a single Mg adatom on Al(100)
functional: r2SCAN+rVV10
remark: this method missed its lab check on metal adatoms
adatom adsorption energy, E_ads = E(slab+atom) − E(slab) − E(atom): -1.487 eV

one adsorbed Nb atom on an Ag(111) substrate
functional: GGA-PBEsol
remark: the same calculation in r2SCAN+rVV10 missed its lab check on metal adatoms
adatom adsorption energy, E_ads = E(slab+atom) − E(slab) − E(atom): -3.093 eV